{"formula": "adsorbed HI on Rh(111) with preadsorbed I at 6.0 atoms/nm²", "case": "cell cross-section 1.01 nm^2", "xc": "rev-vdW-DF2", "remark": "this method missed its lab check on clean surfaces; an adsorbed state may be short-lived", "change in adsorption energy from the clean surface (positive if weaker) [eV]": 0.19}
{"formula": "single-atom Sb on a suspended graphene sheet with a 4N-substituted divacancy rim", "xc": "r2SCAN+rVV10", "remark": "not checked against measurements", "barrier to pass through the sheet from where it lands [eV]": 3.48}
{"formula": "wurtzite GaN", "case": "Mo interstitial defect, net magnetization 2 μB (q = +4), 3 μB (q = +3), metastable geometry for q = +4", "xc": "DD-r2SCAN", "remark": "such values missed their lab check", "relaxation energy (charge +4, from the geometry of charge +3) [eV]": 0.75, "Huang Rhys factor (charge +4, from the geometry of charge +3)": 21, "effective phonon energy (charge +4, along the +4/+3 configuration coordinate) [meV]": 31, "relaxation energy (charge +3, from the geometry of charge +4) [eV]": 0.90, "Huang Rhys factor (charge +3, from the geometry of charge +4)": 25, "effective phonon energy (charge +3, along the +4/+3 configuration coordinate) [meV]": 32}
{"formula": "bare cobalt(0001)", "case": "reaction [C5H7O2]* + Ru(tmm)(CO)3 → [C5H7O2]Ru(tmm)(CO)2* + CO (Ru(tmm)(CO)3 = tricarbonyl(trimethylenemethane)ruthenium) at a full inhibitor layer of acetylacetone (enol) (bound by Hacac → C5H7O2* + ½ H2; 2.7 per nm²), simulation cell cross-section 1.47 nm²", "xc": "r2SCAN+rVV10", "remark": "not checked against measurements; the separated products may be too high", "reaction energy (from the separated reactants to the separated products) [eV]": 1.45}
{"formula": "gas-phase reaction BCl2(StBu) → BCl2(SH) + Me2C=CH2", "xc": "transition-state theory on ωB97M-V//PBE0-D3(BJ)", "remark": "not checked against measurements", "log10 of the high-pressure rate constant in s⁻¹ (200 °C)": -9.4, "log10 of the high-pressure rate constant in s⁻¹ (300 °C)": -5.2, "log10 of the high-pressure rate constant in s⁻¹ (400 °C)": -2.3}
{"formula": "amorphous SiO2 with 4.1 OH per nm²", "case": "reaction [C2H3O2]* + HfCp2Me2 → Me* + [C2H3O2]Hf(C5H5)2Me (HfCp2Me2 = bis(cyclopentadienyl)dimethylhafnium) at a full inhibitor layer of acetic acid (bound by AcOH + OH* → C2H3O2* + H2O; 3.4 per nm²), 1.45 nm² cell, gas at 10 Pa", "xc": "transition-state theory on HSE06-D3(BJ)//r2SCAN+rVV10", "remark": "not checked against measurements; a higher saddle may lie on the way; an unconfirmed saddle; one patch of a glass that a learned potential made; the slab has a lower form; with estimated vibrations", "Arrhenius activation energy of the reaction from the adsorbed state (250 °C) [eV]": 1.09, "log10 of the rate constant of the reaction from the adsorbed state in s⁻¹ (250 °C)": 1.4, "log10 of the reverse rate constant in s⁻¹ (250 °C)": -6.6, "log10 of the reaction probability per collision (250 °C)": -9.7}
{"formula": "SiH2/β-Si3N4(0001) with 6.0 NH2 and 6.0 NH per nm²", "case": "intact molecule, surface coverage 0.67 nm^-2", "xc": "r2SCAN+rVV10", "remark": "not checked against measurements", "adsorption energy (negative if bound) [eV]": -1.87}
{"formula": "La-for-Hf substitution at the (100)-plane 180° ferroelectric domain wall in o-phase (Pca2_1) HfO2", "case": "same tetragonal distortion in both domains, no polar-layer offset, q = -1, defect at nonpolar parent coordinates (0, 0, 0), 51 Å² of DW per defect", "xc": "r2SCAN+rVV10", "remark": "not checked against measurements; the wall slides freely from some places; the fixed cell favours places midway through a step; uncorrected for its images' field, which can attract the wall", "binding energy to the wall (positive if they attract) [eV]": 0.183}